| Compound | System | Functional | Remark | H − H(separated reactants) at 298 K [kJ/mol] |
|---|---|---|---|---|
| intermediate of the gas-phase ligand exchange TiCpCl3 + Al(CH3)3 → Ti(CH3)Cl3 + Al(CH3)2Cp | in the singlet state, with the new bonds and those yet to be cleaved | r2SCAN-D4//ωB97X-D3(BJ) | not checked against measurements | 94.0 |
| product complex of the gas-phase ligand exchange Ir(Me-amd)(CO)2 + AlH3 → IrH(CO)2 + AlH2(Me-amd) | singlet; Me-amd: N,N'-dimethylacetamidinate | PBE0-D3(BJ)//ωB97X-D3(BJ) | not checked against measurements | -214.4 |
| reactant complex of the gas-phase oxygen transfer Cu(acac) + N2O → CuO(acac) + N2 | singlet; acac: acetylacetonate | PW6B95-D3(BJ)//ωB97X-D3(BJ) | not checked against measurements | -61.9 |
| reactant complex of the gas-phase insertion Pt(MeCp)(CH3)3 + SiHCl → Pt(SiHClCH3)(MeCp)(CH3)2 | spin multiplicity 1 | r2SCAN-D4//ωB97X-D3(BJ) | not checked against measurements | -32.4 |
| the reactant complex of the gas-phase protolysis W((CH3)3CN)2(N(CH3)2)2 + N2H4 → W((CH3)3CN)2(N(CH3)2)(NH2NH) + HN(CH3)2 | singlet | r2SCAN-D4//ωB97X-D3(BJ) | not checked against measurements | -23.9 |
| the reactant complex of the gas-phase ligand exchange TaH2F3 + BH3 → TaH3F2 + BH2F | singlet | PW6B95-D3(BJ)//ωB97X-D3(BJ) | not checked against measurements | -192.6 |
| product complex of the gas-phase protolysis Ir(CH2CHCHCH2)Cp + HI → Ir(CH2CHCHCH2)I + CpH | spin multiplicity 1 | r2SCAN-D4//ωB97X-D3(BJ) | not checked against measurements | -67.6 |
| gas-phase ligand-exchange intermediate (reactants B(CH₂CH₃)₂(CH₃) + Zn(C₂H₅)₂, products B(CH₂CH₃)₃ + Zn(C₂H₅)(CH₃)) | in the singlet state, with the new bonds and those yet to be cleaved | ωB97M-V//ωB97X-D3(BJ) | not checked against measurements | -0.1 |
| reactant complex of the gas-phase ligand exchange Cu(iPr-amd) + Al(N(CH3)2)3 → Cu(N(CH3)2) + Al(N(CH3)2)2(iPr-amd) | singlet; iPr-amd: N,N'-diisopropylacetamidinate | PBE0-D3(BJ)//ωB97X-D3(BJ) | not checked against measurements | -159.2 |
| reactant complex of the gas-phase abstraction Ti(N(CH3)2)2Cl2 + Cl → Ti(CH3NCH2)(N(CH3)2)Cl2 + HCl | total electron spin 1/2 | PW6B95-D3(BJ)//ωB97X-D3(BJ) | not checked against measurements | -164.2 |
| reactant complex (RC) of MoOCl₃ + (CH₃)₃CNH₂ → MoO((CH₃)₃CNH)Cl₂ + HCl, a gas-phase protolysis | total electron spin 1/2 | PW6B95-D3(BJ)//ωB97X-D3(BJ) | not checked against measurements | -143.4 |
| post-reaction complex for the gas-phase ligand metathesis SnCl₂ + In(CH₃)₃ → Sn(CH₃)Cl + In(CH₃)₂Cl | spin multiplicity 1 | PBE0-D3(BJ)//ωB97X-D3(BJ) | not checked against measurements | -130.1 |
| pre-reaction complex of the gas-phase oxidative addition PtCl₂(CO) + Cl₂ → PtCl₄(CO) | spin multiplicity 1 | PW6B95-D3(BJ)//ωB97X-D3(BJ) | not checked against measurements | -71.2 |
| reactant complex of the gas-phase protolysis Ir(Me-amd)(CO)2 + HCOOH → Ir(HCOO)(CO)2 + HMe-amd | singlet; HMe-amd: N,N'-dimethylacetamidine, Me-amd: N,N'-dimethylacetamidinate | PW6B95-D3(BJ)//ωB97X-D3(BJ) | not checked against measurements | -37.2 |
| the product complex of the gas-phase ligand exchange Pt(CH3)2F4 + Al(CH3)3 → Pt(CH3)3F3 + Al(CH3)2F | singlet | r2SCAN-D4//ωB97X-D3(BJ) | not checked against measurements | -377.6 |
| the product complex of the gas-phase ligand exchange PtHF5 + AlH3 → PtH2F4 + AlH2F | triplet | PW6B95-D3(BJ)//ωB97X-D3(BJ) | not checked against measurements; a species has a lower, rearranged form; strong spin-orbit coupling is left out | -843.2 |
| post-reaction complex for the gas-phase ligand metathesis Rh(CH₃)Cl₂ + Al(CH₃)₃ → Rh(CH₃)₂Cl + Al(CH₃)₂Cl | triplet spin state | r2SCAN-D4//ωB97X-D3(BJ) | not checked against measurements | -196.6 |
| reactant complex of the gas-phase silylation Ni(acac)2 + SiH2Cl2 → Ni(SiHCl2)(acac) + Hacac | triplet; Hacac: acetylacetone (enol), acac: acetylacetonate | r2SCAN-D4//ωB97X-D3(BJ) (ωB97X-V for some structures) | not checked against measurements; a ground state's spin is unsure | -33.6 |
| the product complex of the gas-phase silylation MoOCl3 + SiH2Cl2 → MoO(SiHCl2)Cl2 + HCl | doublet | PW6B95-D3(BJ)//ωB97X-D3(BJ) | not checked against measurements | 40.2 |
| reactant complex (RC) of the protolysis BBr₃(g) + CH₃CH(CH₃)OH(g) → BBr₂OCH(CH₃)₂(g) + HBr(g) | spin multiplicity 1 | ωB97M-V//ωB97X-D3(BJ) | not checked against measurements | -71.4 |
| precursor complex for gas-phase protolysis, MoO₂Br₂ + CH₃C(O)OH → MoO₂(CH₃C(O)O)Br + HBr | spin multiplicity 1 | PW6B95-D3(BJ)//ωB97X-D3(BJ) | not checked against measurements | -36.0 |
| intermediate of the gas-phase ligand exchange Si(OCH3)4 + SiH3N(CH3)2 → Si(N(CH3)2)(OCH3)3 + SiH3OCH3 | in the singlet state, with the new bonds and those yet to be cleaved | PW6B95-D3(BJ)//ωB97X-D3(BJ) | not checked against measurements | 26.6 |
| reactant complex (RC) of the protolysis Mo(OH)₃Cl(g) + H₂O(g) → Mo(OH)₄(g) + HCl(g) | triplet spin state | PW6B95-D3(BJ)//ωB97X-D3(BJ) | not checked against measurements | -50.8 |
| product complex of the gas-phase ligand exchange GeH4 + Al(N(CH3)2)3 → GeH3N(CH3)2 + AlH(N(CH3)2)2 | spin multiplicity 1 | ωB97M-V//ωB97X-D3(BJ) | not checked against measurements | -28.8 |
| encounter complex of the gas-phase O transfer NiCl₂ + N₂O → NiOCl₂ + N₂ | triplet spin state | r2SCAN-D4//ωB97X-D3(BJ) | not checked against measurements | -21.5 |
| intermediate (IM) formed from RhCl₃ and SiHCl en route to the insertion product Rh(SiHCl₂)Cl₂ in the gas phase | in the singlet state, with the new bonds and those yet to be cleaved | r2SCAN-D4//ωB97X-D3(BJ) | not checked against measurements; a ground state's spin is unsure | -380.4 |
| the reactant complex of the gas-phase oxidative addition Ru(PhEt) + PH3 → RuH(PhEt)(PH2) | triplet; PhEt: ethylbenzene | PW6B95-D3(BJ)//ωB97X-D3(BJ) (ωB97X-V for some structures) | not checked against measurements | -143.5 |
| reactant complex (RC) of the protolysis W(OH)₂Cl₃(g) + H₂O(g) → W(OH)₃Cl₂(g) + HCl(g) | total electron spin 1/2 | ωB97M-V//ωB97X-D3(BJ) | not checked against measurements; strong spin-orbit coupling is left out | -69.3 |
| the product complex of the gas-phase protolysis NiCp2 + HBr → NiCpBr + CpH | triplet | PW6B95-D3(BJ)//ωB97X-D3(BJ) | not checked against measurements | -33.9 |
| the product complex of the gas-phase protolysis Hf(N(CH3)2)3Cp + CH3OH → Hf(N(CH3)2)2(CH3O)Cp + HN(CH3)2 | singlet | r2SCAN-D4//ωB97X-D3(BJ) | not checked against measurements | -106.5 |
| entrance-channel complex of the gas-phase MoO₂F₂ + SiCl₃ → MoO₂F + SiCl₃F abstraction | total electron spin 1/2 | ωB97M-V//ωB97X-D3(BJ) | not checked against measurements | -8.2 |
| the product complex of the gas-phase abstraction RhH(PF3)4 + O → Rh(PF3)4 + OH | triplet | r2SCAN-D4//ωB97X-D3(BJ) | not checked against measurements | -138.3 |